DFT results

Q: What does PBEsol+SOC give for the cubic ScFeIrRh (110) surface [F-43m] (4.4 Å film)?
A: The magnetization M is 0.82 μB/atom.

Task: estimate the r²SCAN result for a (10-10) film of Y6MnSn2 (about 14 Å thick (on the ordered crystal's own axes)).
Answer: magnetization M 0.02 μB/atom

Q: What does r²SCAN give for cubic Mo<sub>12</sub>CoIr<sub>3</sub> [Fm-3]?
A: The magnetization M is 0.21 μB/atom.

Task: estimate the PBEsol+SOC result for orthorhombic UWB<sub>4</sub> [Cmmm] (remark: doubtful).
Answer: magnetization M 0.05 μB/atom

Task: estimate the r²SCAN result for the cubic CoAl (001) surface [P2<sub>1</sub>3] (9.1 Å film).
Answer: magnetization M 0.40 μB/atom

Q: What does BEEF-vdW give for the tetragonal Fr<sub>2</sub>MoOCl<sub>5</sub> (100) surface [I4mm] (7.3 Å film)?
A: The magnetization M is 0.11 μB/atom.

Task: estimate the r²SCAN result for a (110)-oriented slab of MnFe<sub>2</sub>PdNi<sub>2</sub> (about 7 Å thick (on the ordered crystal's own axes)).
Answer: magnetization M 1.99 μB/atom

Q: What does r²SCAN+rVV10 give for tetragonal Ni<sub>5</sub>Cu [P4/mmm]?
A: The magnetization M is 0.57 μB/atom.